Calculated properties

CrCo7 [P4/mmm] (biaxial ε_∥ = +1.5%, (001) plane) was studied in r2SCAN (remark: doubtful), where its energy relative to the unstrained cell equals 1.957 meV/atom and its mean in-plane stress, positive in tension equals 1.997 GPa.
Within SevenNet-l3i5 (machine-learned potential), NiCo4Ge2 [R-3m] (ε_biax = +1.5% in the (0001) plane, all other strains zero) is found to have an energy relative to the unstrained cell of 6.779 meV/atom and a mean in-plane stress, positive in tension of 5.692 GPa.
ordered W0.75Mo0.25Ge0.5Si1.5 [Pm] (uniaxial strain ε = +2% along [010]) was studied in MACE-MPA-0 (machine-learned potential), where its energy relative to the unstrained cell equals 8.471 meV/atom and its uniaxial stress, positive in tension equals 9.617 GPa.
Within MACE-MPA-0 (machine-learned potential), RuNi2Al3 [P-3m1] (biaxial ε_∥ = -0.75%, (11-20) plane) is found to have an energy relative to the unstrained cell of 1.499 meV/atom and a mean in-plane stress, positive in tension of -2.575 GPa.